Computed values

DFT (PBEsol) predicts that ZrY5Sb6(010) surface (C2/m, no. 12) (19.3 Å film) has a work function of 3.70 eV.
DFT (PBEsol) predicts that AlZnSc2(110) surface (P4/mmm, no. 123) (4.7 Å film) has a work function of 3.62 eV.
DFT (PBEsol) gives NbLi2F6(11-20) surface (P-31m, no. 162) (9.9 Å film) a work function of 4.41 eV.
PBEsol+SOC gives RuMn5Nb6(001) surface (Immm, no. 71) (6.5 Å film) a work function of 4.48 eV.
DFT (PBEsol) predicts that Mg5Sb(100) surface (Cmmm, no. 65) (8.9 Å film) has a work function of 3.83 eV.
HSE06 hybrid DFT gives Co2LaAsN(100) surface (Cmcm, no. 63) (7.5 Å film) (remark: doubtful) a work function of 3.58 eV.
DFT-LDA predicts that a film with its surfaces parallel to the (001) planes of MnSi2 (about 15 Å thick, with Sn for the outermost Si) has a work function of 4.99 eV.
DFT (PBEsol) gives Bi4Y3Ca(110) surface (P2/c, no. 13) (11.2 Å film) a work function of 4.33 eV.
r2SCAN+SOC gives the (001) surface of Ca3RhCu (Pmmn) (12.9 Å film) a work function of 3.23 eV.
r2SCAN+D3(BJ) predicts that a 2D slab of Hf3ScTe8 (C2/m, no. 12) (1 layer) (remark: doubtful) has a work function of 5.52 eV.
r2SCAN meta-GGA gives the (10-11) surface of Pd3S2 (R32) (13.1 Å film) a work function of 4.92 eV.
r2SCAN+SOC gives the (11-20) surface of HfZr2NbN4 (R3m) (4.8 Å film) a work function of 3.33 eV.